Computed values

r2SCAN gives Mg2Pd8Zn (space group P4/mmm) a volume per atom of 16 Å³/atom. r2SCAN predicts that Ca2YZn2 (space group P4/mbm) has a volume per atom of 27 Å³/atom. r2SCAN predicts that Hf2Ti3Si4 (space group P21/c) has a volume per atom of 16 Å³/atom. r2SCAN predicts that AgInSn2 (space group R3m) has a volume per atom of 26 Å³/atom. r2SCAN gives Ti3Ag2In3 (space group Immm) a volume per atom of 19 Å³/atom. r2SCAN+rVV10 predicts that Cs3TaTe2S2 (space group Fmm2) has a volume per atom of 42 Å³/atom. r2SCAN+rVV10 gives Cs2RbMgCl5 (space group Immm) a volume per atom of 32 Å³/atom. r2SCAN predicts that Hf4AlP (space group P4/mcc) has a volume per atom of 19 Å³/atom. r2SCAN predicts that SrNi6Si4 (space group P-6m2) has a volume per atom of 13 Å³/atom. r2SCAN+U predicts that Mn2O3F (space group Imma) has a volume per atom of 10 Å³/atom. r2SCAN gives WRuIr6 (space group P4/mmm) a volume per atom of 14 Å³/atom. r2SCAN+U gives FrScCr2O8 (space group P-3) a volume per atom of 19 Å³/atom. r2SCAN predicts that Sr4In2N (space group I41/amd) has a volume per atom of 30 Å³/atom. r2SCAN gives FrBe2(BO3)F2 (space group R32) a volume per atom of 14 Å³/atom. r2SCAN+rVV10 gives C18H12F2O6 (space group P21/c) a volume per atom of 10 Å³/atom. r2SCAN+U predicts that Cs3SrPu2Cl9 (space group P-3m1) has a volume per atom of 36 Å³/atom.